DFT results

At the GGA-PBEsol level, Si on Hf's site in a stack of monoclinic HfO2(010) between TiN(001) electrodes with 3.7 more O per nm² (3.6 Å from the electrode's outer plane at interface 1, in the monoclinic HfO2, at a site bonded to 6 O, 9.4×10¹³ per cm²) (remark: one site in one model) shows a defect-to-electrode electron transfer (Bader charge analysis) of 0.09 and a Bader charge on Si of 3.21 e.